Simulation summary

Within r2SCAN+rVV10, KY2PaO6 in P-3m1 is found to have a shear elastic modulus of 58 GPa and an elastic modulus of 149 GPa.
Within derived from HSE06, and from the study of a defect (r2SCAN, against HSE06's band edges), the Na_Ca defect in Ca8Ba4H21F3 in P-62m is found to have an impurity acceptor level depth, measured from the closest band edge of 1.75 eV.
SnZrSr2O6 in P21/c was studied in hybrid DFT (HSE06), where its theoretical minimum direct band gap equals 6.00 eV and its theoretical SOC-corrected band gap equals 5.93 eV.
AgBOS in P21 was studied in r2SCAN+rVV10, where its calculated density equals 4.42 g cm⁻³, its E_compound − E_competing phases equals 105 meV per atom and its cohesive energy (E_coh) equals 4.95 eV/atom.
Measurements on Al2Ca (Fd-3m) find a density of 2.405 g/cm³ (X-ray density). cubic Laves phase Al2Ca was studied in DFT (r2SCAN), where its calculated density equals 2.46 g cm⁻³, its E_compound − E_competing phases equals -31 meV per atom, its cohesive energy (E_coh) equals 3.45 eV/atom and its N(EF) equals 0.41 per eV per atom.
Within DFT (r2SCAN), Ti2OsIr2Ge2 in R3m is found to have a calculated density of 12.53 g cm⁻³, an E_compound − E_competing phases of -42 meV per atom and a cohesive energy (E_coh) of 6.36 eV/atom.
the Au20Co18Ge3(0001) surface in P-3 was studied in PET-MAD, on structures that it relaxed and DFT didn't (remark: on the Au2Ge side of (0001), next to Au), where its dissociative adsorption barrier of gas-phase CH4 (MLIP, on MLIP-relaxed structures) equals 1.85 eV, its dissociation barrier of adsorbed CH4 (MLIP, on MLIP-relaxed structures) equals 1.97 eV, its transition-state energy for CH4 dissociation (MLIP energies and geometries) equals 1.85 eV and its MLIP energy of adjacent coadsorbed CH4 fragments (MLIP-relaxed structures) equals 1.61 eV.
Ir12Th4Cs5Si8B4 in Cmmm was studied in r2SCAN+rVV10 (remark: the magnetic order is undecided), where its net magnetic moment μ equals 0.02 Bohr magnetons per atom.
AlOsRu6Ti6 in C2/m was studied in DFT (r2SCAN), where its calculated density equals 9.22 g cm⁻³, its E_compound − E_competing phases equals -3 meV per atom, its cohesive energy (E_coh) equals 6.40 eV/atom and its N(EF) equals 0.22 per eV per atom.
the Hf6C3N5(01-12) surface in P-3m1 was studied in DFT (r2SCAN), where its E_surf equals 1.90 J/m^2.
Within r2SCANh, Nb4Zr4AgLi11Te8O48 in P1 is found to have a theoretical SOC-corrected band gap of 2.79 eV, a calculated density of 5.34 g cm⁻³ and an E_compound − E_competing phases of 16 meV per atom.
Ir2CoMo in Cmcm was studied in DFT (r2SCAN), where its shear elastic modulus equals 151 GPa and its elastic modulus equals 389 GPa.
Within hybrid DFT (HSE06), PtCs2Se2 in Immm is found to have a theoretical band gap of 2.03 eV.
Within DFT (r2SCAN), the (100) surface of SnGe9Si6 in F-43m is found to have an E_surf of 1.22 J/m^2.
Within r2SCAN+rVV10, the BeCa2Sb2(100) surface in I-42d is found to have an E_surf of 0.75 J/m^2.
Within r2SCAN+rVV10, Mo7Bi8Se14S12 in P1 is found to have a theoretical minimum direct band gap of 0.48 eV.
the CsCl-type RuSi(211) surface in Pm-3m was studied in DFT-PBEsol, where its vacuum work function equals 4.88 eV.
Within r2SCAN+rVV10, Cs2Ge2SiO7 in C2 is found to have a net magnetic moment μ of 0.00 Bohr magnetons per atom.
Cd2TeSe in P3m1 was studied in r2SCAN+rVV10, where its bulk elastic modulus equals 47 GPa.
Within DFT (r2SCAN), the TaO5P(001) surface in Pnma is found to have an E_surf of 1.13 J/m^2.
C5H6O2N2 in Ibam was studied in r2SCAN+rVV10, where its bulk elastic modulus equals 17 GPa.
ReSc4Y7N12 in P3m1 was studied in r2SCANh, where its atomic volume equals 13.0 Å³/atom.
Within DFT (r2SCAN), RbBa3Zr4O12 in Im-3m is found to have an atomic volume of 14.9 Å³/atom.
Within G₀W₀@r2SCAN, DyKSe2 in R-3m (start: r²SCAN) (remark: 4f levels left out) is found to have a smallest direct quasiparticle gap from G0W0 on top of r2SCAN of 4.48 eV and a G₀W₀/r²SCAN gap difference Eg(direct) − Eg(fundamental) of 0.90 eV.
the LaLuB2O6(110) surface in Pmc21 was studied in DFT (r2SCAN), where its E_surf equals 1.09 J/m^2.
La16O25 in P1 was studied in DFT (r2SCAN), where its net magnetic moment μ equals 0.00 Bohr magnetons per atom.
NbTi2Si6 in P6222 was studied in DFT (r2SCAN), where its net magnetic moment μ equals 0.00 Bohr magnetons per atom.
TiBa3O5 in I4/mcm was studied in hybrid DFT (HSE06), where its theoretical minimum direct band gap equals 4.23 eV, its theoretical SOC-corrected band gap equals 4.21 eV, its calculated density equals 5.64 g cm⁻³ and its E_compound − E_competing phases equals 4 meV per atom.
Al3OsNb2 in P63/mmc was studied in DFT (LDA), where its bulk elastic modulus equals 197 GPa.
Within r2SCAN+rVV10, the neutral V_Sb defect in LiSbTe2 in P-3m1 (Sb-rich) is found to have a defect formation energy of 1.18 eV.
Within r2SCAN+U+rVV10, Ni4CaO8 in P63/mmc is found to have a largest local moment of 1.68 Bohr magnetons, a volume magnetization μ0M of 0.00 T and a min(E_non-FM) − EFM of -3 meV per magnetic atom.
Within r2SCAN+rVV10, Pd4Rh3Mn2Mg4SrBa in Cm is found to have an atomic volume of 20.0 Å³/atom.